Simulation summary

Calculations on Y on Al's site in wurtzite AlN [P63mc] (charge +1, spin 1/2, about Cs symmetry, nucleus: N with 4 Al at 1.85 to 1.91 Å, 2.78 Å from the atom with the most spin, mean of 2 alike) with r2SCAN on HSE06 geometries (remark: in a test radical the isotropic part was over 25% off the all-electron value) yield an isotropic hyperfine parameter A_iso of ¹⁴N of 4.09 MHz and a dipolar hyperfine coupling T of ¹⁴N (A∥ = A_iso + 2T) of 4.00 MHz.